Simulation summary

Within r2SCAN+rVV10 with HSE06 band edges, monoclinic TaAs₂ (201̄) on a trigonal CaMg₂Bi₂ (101̄1) substrate (remark: this method failed a lab check: a barrier's change between two metals on one substrate) is found to have a Φ_Bn of 0.874 eV. Within r2SCAN+rVV10 with HSE06 band edges, a vertical WSe₂/MoSeTe heterostructure of monolayers is found to have a CBO (WSe₂ relative to MoSeTe) of -0.0836 eV. A (101̄0)-oriented surface of hexagonal Zr₃Ti₂CuBi₃ (space group P6₃/mcm) was studied in r2SCAN+rVV10, where its γ_surf equals 1.11 J/m². β-ThCl₄ (101) on top of mullite-type Bi₂Al₄O₉ (100), fit 2 was studied in r2SCAN+rVV10 with HSE06 band edges, where its VBO (ThCl₄ relative to Bi₂Al₄O₉) equals -2.67 eV and its CBO (ThCl₄ relative to Bi₂Al₄O₉) equals -1.45 eV. CrB-type NiB (010) on top of monoclinic ScAl₃N₄ (010) [wurtzite (11-20)] was studied in r2SCAN+rVV10 (remark: this method failed a lab check: work of separation), where its W_sep equals 1.45 J/m². hexagonal NbSe₂ (0001) on a β-TeO₃ (112̄0) substrate was studied in r2SCAN+rVV10 with HSE06 band edges (remark: this method failed a lab check: a barrier's change between two metals on one substrate), where its Φ_Bn equals -0.0728 eV and its Φ_Bp equals 3.22 eV. Within r2SCAN+rVV10, α-Ta (100) on top of cubic CaF₂ (111), fit 2 (remark: this method failed a lab check: work of separation) is found to have a W_sep of 0.881 J/m². Within r2SCAN+rVV10 with HSE06 band edges, tetragonal CdSnAs₂ (101) on top of cubic KHgF₃ (110) is found to have a VBO (CdSnAs₂ relative to KHgF₃) of 1.37 eV. Fm-3m Au(111) on P21 Te2O5(001) was studied in r2SCAN+rVV10, where its minimum atom–atom distance between film and substrate equals 2.28 Å and its interfacial dipole equals -0.0194 eV. α-BiTaO₄ (010) on top of cubic Rb₂S (110), fit 2 was studied in r2SCAN+rVV10, where its W_sep equals 0.954 J/m², its minimum atom–atom distance between film and substrate equals 2.46 Å and its interfacial dipole equals -0.557 eV. PtSTe on HfNCl was studied in r2SCAN+rVV10, where its areal binding energy equals 12.9 meV Å⁻², its interlayer spacing equals 3.70 Å and its interfacial dipole equals 0.0968 eV. α-Ta (110) on a hexagonal InN (101̄0) substrate was studied in r2SCAN+rVV10 with HSE06 band edges (remark: this method failed a lab check: a barrier's change between two metals on one substrate), where its Φ_Bn equals -0.635 eV and its Φ_Bp equals 1.32 eV. Within a dielectric-dependent hybrid + spin-orbit coupling, the PbZr₀.₇₅Ti₀.₂₅O₃–BaZrO₃ heterointerface (substrate: BaZrO₃(001)) is found to have a VBO (PbZr₀.₇₅Ti₀.₂₅O₃ relative to BaZrO₃) of 0.900 eV, a calculated energy gap of PbZr₀.₇₅Ti₀.₂₅O₃ of 3.18 eV and a calculated energy gap of BaZrO₃ of 5.16 eV. bcc Mo (100) on top of hexagonal BaAg₅ (101̄0) was studied in r2SCAN+rVV10, where its W_sep equals 2.73 J/m², its minimum atom–atom distance between film and substrate equals 2.66 Å and its Φ(Mo) − Φ(BaAg₅) equals -0.144 eV. fcc Cu (111) on top of orthorhombic BeSiN₂ (100) was studied in r2SCAN+rVV10 (remark: this method failed a lab check: work of separation), where its W_sep equals 2.14 J/m². orthorhombic BaB₂Se₆ (001) on top of chalcopyrite MgGeP₂ (110) was studied in r2SCAN+rVV10 with HSE06 band edges, where its VBO (BaB₂Se₆ relative to MgGeP₂) equals 0.103 eV and its CBO (BaB₂Se₆ relative to MgGeP₂) equals 0.608 eV.